crystal  space group  case  method  remark  result
low-density a-InGaZnO₄ model with ρ = 5.24 g·cm⁻³  -  Ga atom (bonded to 4 O; 3.74 Å from the defect) at interstitial H (charge +1; as a hydroxyl; nearest metals In at 2.6 Å, In at 2.6 Å, In at 2.9 Å, Ga at 3.1 Å and In at 3.1 Å)  r2SCAN  such values missed their lab check; a learned potential made the glass  C_Q (e²qQ/h) of ⁷¹Ga -18.7 MHz; quadrupolar asymmetry parameter η_Q 0.74
monoclinic HfO₂  P2₁/c  H–La defect pair (Hᵢ–La_Hf), charge -1, spin 1/2, about C1 symmetry, nucleus: La with 7 O at 2.24 to 2.48 Å and 1 H at 2.83 Å, part of the defect, 3.51 Å from the atom with the most spin  DD-PBE0 on HSE06 geometries  hardly checked against measurements for such a metal; this charge is never the stable one; the isotropic part lacks core polarization  ¹³⁹La Fermi contact hyperfine coupling -2.16 MHz; anisotropic ¹³⁹La hyperfine coupling constant b (A∥ = a + 2b) 0.79 MHz
addition of one CH₃S⁻ ligand to [Cu(H₂O)₄]⁺ in water to form neutral [Cu(CH₃S)(H₂O)₂] with loss of 2 H₂O  -  ligand, in any protonation state: methanethiolate  ωB97M-V/SMD//B3LYP-D4 with 12 explicit outer waters plus a DLPNO-CCSD(T) correction found without them  the same calculation in ωB97M-V/SMD missed its lab check; the method's mean absolute error on like measurements is 2.3 log units; a structure keeps a stray imaginary mode  log K for binding at 25 °C 14.2
cubic Y₂O₃  -  Ir replacing Y (Ir_Y), substitutional 8a site bonded to 6 O, mean bond length at the site 2.28 Å, chemical-potential limit that minimises the formation energy, μ_Ir − μ_Ir(elemental) = 0 eV, μ_Y − μ_Y(elemental) = -7.44 eV  r²SCAN with HSE06 band edges  not checked against measurements  formation energy with the Fermi level at midgap 1.64 eV